Computed values

AlMgPd (Pbcm); r2SCAN; volume-normalised absorption cross-section of a small spherical particle in water over 400–700 nm 19 μm²/μm³; volume-normalised absorption cross-section of a small spherical particle in water over 700–1350 nm 4.1 μm²/μm³